crystal; space group; case; functional; remark; formation enthalpy [eV]
FeO₆Rb₂Se₂; R3̄m; neutral Fe-on-Se antisite defect, 44 atoms per supercell, pure elements as reference; r²SCAN+rVV10; doubtful: it includes the strain energy of another functional's geometry; -0.7